First-principles data

| crystal | space group | case | theory | remark | top zone-centre optical mode [cm-1] |
|---|---|---|---|---|---|
| ReCrB₂ | No. 38 | - | PET-OMat-S (machine-learned potential) | without LO-TO splitting | 732 |
| MgCdSn2P2As2 | P1 | +3% uniaxial strain along [100] | PET-OMat-S (machine-learned potential) | without LO-TO splitting | 330 |
| ZrTi3Cu4 | P4mm | - | DFT-PBEsol | without LO-TO splitting | 287 |
| ZnGeO₃ | No. 38 | - | MACE-MPA-0 (machine-learned potential) | without LO-TO splitting | 771 |
| ordered NiS₀.₅Te₀.₅ | No. 115 | with the lattice vectors of Cu₂STe | DFT-PBEsol | without LO-TO splitting | 327 |
| Cd3BiClI2 | Pm | - | DFT-r2SCAN | without LO-TO splitting | 193 |
| Sc2ZrIn | P4/mmm | -2% biaxial strain in the (001) plane | DFT (LDA) | without LO-TO splitting | 211 |
| Pt₇Al | No. 225 | - | GFN1-xTB (tight binding) | without LO-TO splitting | 222 |